r2SCAN on HSE06 geometries run on zincblende GaAs (F-43m), Se-for-As substitution paired with H at an interstitial site, charge +1, spin 1/2, about C3v symmetry, nucleus: As with 4 Ga at 2.42 to 2.46 Å, 3.63 Å from the atom with the most spin, mean of 3 alike (remark: this charge is never the stable one) finished: quadrupole coupling constant e²qQ/h of ⁷⁵As = 13.4 MHz, Voronoi spin population of the atom = 0.007 electrons